Within PET-OMat-S (machine-learned potential), tetragonal ordered ZnS0.25Se0.25Te0.5 (space group P-42m, #111) is found to have a volume of 25.6 Å3/atom.
MgSnN2 (space group P3m1) was studied in PBE+D3(BJ) (remark: without LO-TO splitting), where its maximum zone-center phonon frequency (no LO-TO splitting) equals 642 1/cm.
Within PET-OMat-S (machine-learned potential), trigonal Al3P2As (space group P3m1, #156) is found to have a C44 of 38.51 GPa.
Within PW91+SOC, tetragonal CuSiSb2 (space group P4/mmm, #123) (under 6 GPa pressure) is found to have an electronic density of states near the Fermi level (within about 0.2 eV) of 0.499 states/eV per atom.
Within PBE+D3(BJ), trigonal ordered In0.75Ga0.25Te0.5Se0.5 (space group P3m1, #156) (ε_biax = -0.5% in the (0001) plane) is found to have a lattice parameter a of 4.093 angstrom, a cell parameter along the c axis of 17.00 angstrom, a theoretical density of 5.570 g cm⁻³, an average nearest-neighbor distance of 2.696 angstrom, a minimum distance from Ga to its nearest neighbors of 2.624 angstrom and a maximum first-shell bond length around gallium of 2.685 angstrom.
Within PBE+D3, hexagonal ordered InSe0.5S0.5 (space group P-6m2, #187) (ε_biax = -0.8% in the (0001) plane) is found to have a theoretical energy gap of 0.51 eV.
KLaSiS4 (space group P21/m) (+1.2% biaxial strain in the (001) plane) was studied in r2SCAN meta-GGA, where its energy relative to the unstrained structure equals 1.400 meV/atom and its mean in-plane stress σ_∥ (positive = tensile) equals 0.787 GPa.
orthorhombic WTiO4 (space group Cmmm, #65) was studied in GGA-PBEsol (remark: without LO-TO splitting), where its maximum zone-center phonon frequency (no LO-TO splitting) equals 691 1/cm.